When W15Li13N28 (space group No. 148) is calculated with r2SCAN, the calculated electronic band gap is 0.00 eV.

When InScMgSe4 (space group No. 74) is calculated with an optimally tuned hybrid with spin-orbit coupling, the calculated electronic band gap is 1.99 eV.

We ran DD-RSH-CAM with spin-orbit coupling on bismite (Bi2O3) and found that its calculated electronic band gap is 3.61 eV. As measured, it has a band gap of 2.8 eV (α, monoclinic).

When GaZr4Si3 (space group No. 8) is calculated with r2SCAN, the calculated electronic band gap is 0.00 eV.

We ran G0W0 with spin-orbit coupling on Pb3P4O13 (space group No. 1) and found that its calculated electronic band gap is 6.09 eV.

When TcCaSiO5 (space group No. 15) is calculated with HSE06, the calculated electronic band gap is 2.88 eV.

We ran HSE06 on Ga3RbTe4 (space group No. 55) and found that its calculated electronic band gap is 1.46 eV.

When BaB4N5H (space group No. 14) is calculated with HSE06, the calculated electronic band gap is 3.79 eV.

We ran HSE06+D3 on Al2MgTe4 (space group No. 166) and found that its calculated electronic band gap is 1.35 eV.

When In3Cd3As2PSe3 (space group No. 8) is calculated with HSE06, the calculated electronic band gap is 0.93 eV.

When TiMoTe4 (space group C2/m) is calculated with HSE06, the calculated electronic band gap is 0.00 eV.

When ZrTh2O6 (space group No. 71) is calculated with r2SCAN, the calculated electronic band gap is 4.11 eV.

We ran r2SCAN on Lu3Ba4NaH6O6 (space group No. 148) and found that its calculated electronic band gap is 3.98 eV.

We ran HSE06 on Mg4SbTe2Br (space group No. 121) and found that its calculated electronic band gap is 2.31 eV.

When RuSi2 (space group No. 64) is calculated with HSE06, the calculated electronic band gap is 1.12 eV.

We ran HSE06 on FeIn15P16 (space group I-43m) and found that its calculated electronic band gap is 1.31 eV.

When RbCa3FeTa3O13 (space group P21) is calculated with HSE06, the calculated electronic band gap is 1.80 eV.

We ran r2SCANh on Zn12CuTlS14 (space group No. 1) and found that its calculated electronic band gap is 1.78 eV.

When Sc2Ba3O5I2 (space group No. 139) is calculated with HSE06, the calculated electronic band gap is 4.97 eV.

When Ru2BaO6 (space group No. 162) is calculated with HSE06, the calculated electronic band gap is 2.19 eV.

We ran HSE06 on HfAl18Zn10MgO40 (space group No. 12) and found that its calculated electronic band gap is 3.42 eV.

When SbTe2 (space group C2/m) is calculated with r2SCAN+rVV10, the calculated electronic band gap is 0.00 eV.

When V6Ca10O25 (space group No. 1) is calculated with HSE06, the calculated electronic band gap is 3.50 eV.

When Al2SrTe4 (space group No. 125) is calculated with HSE06, the calculated electronic band gap is 2.16 eV.

When Ga2BeSi2O8 (space group No. 142) is calculated with HSE06, the calculated electronic band gap is 6.37 eV.

We ran HSE06 on Al2Ge5O13 (space group No. 2) and found that its calculated electronic band gap is 4.52 eV.

We ran r2SCAN on LiIr2Si2 (space group I4/mmm) and found that its calculated electronic band gap is 0.00 eV.

We ran HSE06 on BiIn2O2F5 (space group Pnma) and found that its calculated electronic band gap is 3.51 eV.

When Pd6Ac2Si (space group No. 166) is calculated with r2SCAN, the calculated electronic band gap is 0.00 eV.

When Ti5O6 (space group Cc) is calculated with r2SCAN+U, the calculated electronic band gap is 0.53 eV.

When LiPt14TcO16 (space group P-1) is calculated with HSE06, the calculated electronic band gap is 0.86 eV.

We ran r2SCAN on CrMgO4 (space group No. 152) and found that its calculated electronic band gap is 3.22 eV.